First-principles data

Formula	Symmetry	System	Method	Remark	Defect formation energy [eV]
monoclinic WO3	P2_1/c	neutral O vacancy (site 1 of 6), 32-atom cell, O-rich growth conditions	r2SCAN meta-GGA	doubtful: it includes the strain energy of another functional's geometry	4.78
rhombohedral ZnIn2S4	-	neutral S vacancy (next to 4 In), 28-atom supercell, referenced to the pure elements	SevenNet-l3i5+D3(BJ) (machine-learned potential)	-	1.64
C15 HfZn2	-	neutral Hf vacancy, 24-atom cell, Zn-rich growth conditions	PET-OMAD-S (machine-learned potential)	-	1.32
Mo2SSe3	P3m1	neutral Se-on-Mo antisite (next to 3 S and 3 Se), 24-atom supercell, referenced to the pure elements	MACE-MPA-0+D3(BJ) (machine-learned potential)	-	4.28
face-centered cubic Zr	-	neutral H interstitial, 27-atom supercell, referenced to the pure elements	DFT (PBE)	doubtful: it includes the strain energy of another functional's geometry	-0.70
Fe12Pt3Pd	I4/mmm	neutral Pt vacancy (site 1 of 2), 32-atom supercell, referenced to the pure elements	PET-OMat-S (machine-learned potential)	-	2.61
In4PAs2Sb	P3m1	neutral In vacancy (next to 3 As and 1 Sb), 32-atom supercell, referenced to the pure elements	DFT (PBEsol)	doubtful	2.49
MgHg2	I4/mmm	neutral Hg vacancy, 27-atom cell, Hg-rich	DFT (PBE)	-	0.26
GaAlP2	R3m	neutral native Ga interstitial, 28-atom supercell, referenced to the pure elements	PET-OMat-S (machine-learned potential)	-	3.09
HfNbSnS6	P3m1	neutral Hf vacancy, 36-atom supercell, referenced to the pure elements	PET-MAD-S 1.6 (machine-learned potential)	doubtful: it includes the strain energy of another functional's geometry	9.49
Ti2HfCN2	P3m1	neutral C vacancy, 24-atom cell, from the pure elements	r2SCAN meta-GGA	-	1.83
Si2CGe	P-4m2	neutral C vacancy, biaxially strained by -1% in the (001) plane (ordered-cell indices), supercell of 32 atoms, chemical potentials of the pure elements	PET-OMat-S (machine-learned potential)	-	0.35
Fe3Co2Al	P4/mmm	neutral Fe vacancy (8-fold site), 24-atom cell, from the pure elements	MACE-MPA-0 (machine-learned potential)	-	1.70
CuAu-I ordered InGaAs2	P-4m2	neutral Ga vacancy, 32-atom cell, from the pure elements	DFT-LDA	-	3.26
Ga5AlSb6	P3m1	neutral Sb vacancy (site 5 of 6), 36-atom cell, from the pure elements	DFT-LDA	doubtful: it includes the strain energy of another functional's geometry	3.36
IrWO5	Amm2	neutral Ir-on-W antisite, 28-atom supercell, referenced to the pure elements	DFT (PBEsol)	doubtful: it includes the strain energy of another functional's geometry	5.23
BiCl	C2/m	neutral Cl vacancy (site 2 of 2), 24-atom cell, Cl-rich growth conditions	vdW-DF	doubtful: it includes the strain energy of another functional's geometry	2.34
Sr4SiIBr3	P-43m	neutral Br vacancy, 36-atom supercell, referenced to the pure elements	MACE-MPA-0+D3(BJ) (machine-learned potential)	-	3.87
rock-salt HfN	-	neutral N vacancy, 32-atom cell, N-rich growth conditions	PET-MAD-S 1.6 (machine-learned potential)	-	3.25
rock-salt RbF	Fm-3m	neutral Rb vacancy, 32-atom cell, Rb-rich growth conditions	PET-OMat-S (machine-learned potential)	-	3.62
Nb2CN	Pmm2	neutral C-on-N antisite, 32-atom supercell, referenced to the pure elements	r2SCAN meta-GGA	-	2.26
NbW2CN2	C2	neutral native N interstitial, 24-atom supercell, referenced to the pure elements	DFT (PBEsol)	-	4.29
cubic diamond (C)	-	neutral native C interstitial, 54-atom supercell, referenced to the pure elements	DFT (PBEsol)	doubtful: it includes the strain energy of another functional's geometry	12.52
NbMo3S7Se	P3m1	neutral S-on-Mo antisite (site 1 of 3), 36-atom cell, from the pure elements	DFT (PBE)	doubtful: it includes the strain energy of another functional's geometry	6.40
zinc-blende AlAs	F-43m	neutral Cu interstitial, 54-atom cell, As-rich	DFT (PBE)	doubtful	1.80
Si4Ge3Sn	Pmm2	neutral Ge vacancy (next to 2 Ge and 2 Sn), 32-atom supercell, referenced to the pure elements	PW91	doubtful	1.46
Hf3TiO8	I-42m	neutral O vacancy (4-fold site), 24-atom cell, from the pure elements	DFT (PBEsol)	-	5.82
Ni6GeSi	P4/mmm	neutral Ni vacancy (next to 8 Ni and 4 Si), 32-atom supercell, referenced to the pure elements	DFT (PBEsol)	-	1.66
laitakarite (Bi4Se3)	-	neutral Bi-on-Se antisite (6-fold site), 28-atom cell, Se-rich growth conditions	PET-OMat-S+D3(BJ) (machine-learned potential)	-	1.71
CaHfAs2	R-3m	neutral O interstitial, under -0.5% of biaxial strain in the (0001) plane ({111} on the underlying cubic axes), 28-atom cell, from the pure elements	DFT (PBEsol)	-	-2.04
SnSi4C5	I-4m2	neutral Sn vacancy, 50-atom supercell, referenced to the pure elements	DFT (PBE)	-	3.26
In3Al3PAs5	P3m1	neutral In vacancy (site 1 of 3), 36-atom supercell, referenced to the pure elements	PET-OMat-S (machine-learned potential)	-	3.86